formula; system; theory; remark; result
gas-phase reaction AlH2(CH3CH(CH3)O) → AlH(CH3CH(CH3)O) + H; -; rev-vdW-DF2//PBE0-D3(BJ); not checked against measurements; heat of reaction, ΔH, at 298 K 342.4 kJ mol⁻¹
gas-phase reaction Rh(cod)Cp → Rh(cyclo[CH2CH2CHCHCH2CHCHCH])Cp + H; cod: 1,5-cyclooctadiene; ωB97M-V//PBE0-D3(BJ); not checked against measurements; heat of reaction, ΔH, at 298 K 372.2 kJ mol⁻¹
gas-phase reaction SiHBr3 → SiBr2 + HBr; -; RPBE//PBE0-D3(BJ); not checked against measurements; heat of reaction, ΔH, at 298 K 177.8 kJ mol⁻¹
gas-phase reaction between BBr₃ and SiH₂ yielding the insertion product BBr₂SiH₂Br; -; r2SCAN-D4//ωB97X-D3(BJ); -; reaction enthalpy ΔHr (298 K) -259.4 kJ mol⁻¹
homogeneous gas reaction in which RhCl(CO) oxidatively adds CH₃OH to afford RhH(CH₃O)Cl(CO); -; PBE0-D3(BJ)//ωB97X-D3(BJ); the same calculation in ωB97M-V missed its lab check on transition metals' reaction enthalpies; reaction enthalpy ΔHr (298 K) -18.0 kJ mol⁻¹
gas-phase reaction PH2(OtBu) → PH + tBuOH; -; ωB97M-V//PBE0-D3(BJ); not checked against measurements; "ΔrH(298 K) 219.8 kJ mol⁻¹; G(products) − G(reactants) at 298 K and 1 bar 173 kJ mol⁻¹; G(products) − G(reactants) at 500 K and 1 bar 141 kJ mol⁻¹; G(products) − G(reactants) at 700 K and 1 bar 108 kJ mol⁻¹"
gas-phase reaction Pt(MeCp)Me3 + H2 → Pt(MeCp)HMe2 + CH4; -; PBE0-D3(BJ); not checked against measurements; "ΔrH(298 K) -74.1 kJ mol⁻¹; ΔrS(298 K, 1 bar) 21 J/(mol K)"
gas-phase reaction Si(CH3)3(N(C(CH3)(NCH(CH3)2))(CH(CH3)2)) → CH3CH(CH3)NC(CH3)NC(CH3)CH3 + SiH(CH3)3; -; ωB97M(2)//PBE0-D3(BJ); not checked against measurements; heat of reaction, ΔH, at 298 K 126.0 kJ mol⁻¹
gas-phase reaction CH3C(O)NCH2 → CH2CO + CH2NH; -; r2SCAN+rVV10//PBE0-D3(BJ); not checked against measurements; heat of reaction, ΔH, at 298 K 122.8 kJ mol⁻¹
gas-phase reaction Ir(MeCp)(chd) + HF → IrF(chd) + MeCpH; chd: 1,3-cyclohexadiene; PBE0-D3(BJ); not checked against measurements; "ΔrH(298 K) 181.3 kJ mol⁻¹; ΔrS(298 K, 1 bar) 56 J/(mol K)"
gas-phase reaction Al(Me-amd)I2 → Al(CH3)I2 + CH3NCNCH3; Me-amd: N,N'-dimethylacetamidinate; rev-vdW-DF2//PBE0-D3(BJ); not checked against measurements; heat of reaction, ΔH, at 298 K 258.9 kJ mol⁻¹
gas-phase reaction Al(NiPr2)3 → Al(NHiPr)(NiPr2)2 + propene; -; ωB97M-V//PBE0-D3(BJ); not checked against measurements; "ΔrH(298 K) 38.5 kJ mol⁻¹; G(products) − G(reactants) at 298 K and 1 bar -26 kJ mol⁻¹; G(products) − G(reactants) at 500 K and 1 bar -68 kJ mol⁻¹; G(products) − G(reactants) at 700 K and 1 bar -109 kJ mol⁻¹"
ligand redistribution Nb(CH₃)₃Cl₂(g) + BH₃(g) → NbH(CH₃)₃Cl(g) + BH₂Cl(g); -; PBE0-D3(BJ)//ωB97X-D3(BJ); not checked against measurements; reaction enthalpy ΔHr (298 K) 62.1 kJ mol⁻¹
gas-phase reaction PhMe → cyclo[C(CH2)CHCHCHCHCH] + H; -; ωB97M(2)//PBE0-D3(BJ); -; heat of reaction, ΔH, at 298 K 379.8 kJ mol⁻¹
gas-phase reaction CH3CHCHCCH → CH3CCCCH + H2; -; optB88-vdW//PBE0-D3(BJ); not checked against measurements; heat of reaction, ΔH, at 298 K 143.8 kJ mol⁻¹
gas-phase reaction PtMe2(cod) + HF → PtMeF(cod) + CH4; cod: 1,5-cyclooctadiene; CCSD(T)//PBE0-D3(BJ); not checked against measurements; ΔrH(298 K) -38.2 kJ mol⁻¹
gas-phase silylation reaction Nb(CH₃O)₅ + SiH₄ → Nb(CH₃O)₄(SiH₃) + CH₃OH; -; ωB97M-V//ωB97X-D3(BJ); not checked against measurements; "reaction enthalpy ΔHr (298 K) 115.2 kJ mol⁻¹; Gibbs free energy change for the reaction at 100 °C and 1 bar 103.2 kJ mol⁻¹; Gibbs free energy change for the reaction at 200 °C and 1 bar 99.9 kJ mol⁻¹; Gibbs free energy change for the reaction at 300 °C and 1 bar 96.7 kJ mol⁻¹; Gibbs free energy change for the reaction at 400 °C and 1 bar 93.5 kJ mol⁻¹"
the gas-phase reaction Ga(NMe2)3 + HF → GaF(NMe2)2 + HNMe2; -; r2SCAN-D4//PBE0-D3(BJ); not checked against measurements; ΔrH(298 K) -65.4 kJ mol⁻¹
gas-phase reaction SiH3OCH3 → SiH3O + CH3; -; r2SCAN+rVV10//PBE0-D3(BJ); not checked against measurements; heat of reaction, ΔH, at 298 K 357.6 kJ mol⁻¹
homogeneous gas reaction in which Pt(CH₃)₂ oxidatively adds Si₂H₆ to afford Pt(SiH₃)₂(CH₃)₂; -; PW6B95-D3(BJ)//ωB97X-D3(BJ); "the same calculation in ωB97M-V missed its lab check on transition metals' reaction enthalpies; a species has a lower, rearranged form"; reaction enthalpy ΔHr (298 K) -154.6 kJ mol⁻¹
gas-phase reaction Pt(CH3)3Cp → Pt(CH3)3 + Cp; -; rev-vdW-DF2//PBE0-D3(BJ); not checked against measurements; heat of reaction, ΔH, at 298 K 284.5 kJ mol⁻¹
gas-phase reaction Al(CH3CH(CH2)CH3)2F → Al(CH3CH(CH2)CH3)2 + F; -; ωB97M(2)//PBE0-D3(BJ); not checked against measurements; heat of reaction, ΔH, at 298 K 667.9 kJ mol⁻¹
gas-phase reaction Mg(NEt2)2 → Mg(NHEt)(NEt2) + C2H4; -; CCSD(T)//PBE0-D3(BJ); not checked against measurements; ΔrH(298 K) 80.8 kJ mol⁻¹
gas-phase reaction La(NEt2)3 + NH3 → La(NH2)(NEt2)2 + HNEt2; -; PBE0-D3(BJ); not checked against measurements; "ΔrH(298 K) 6.5 kJ mol⁻¹; ΔrS(298 K, 1 bar) 46 J/(mol K)"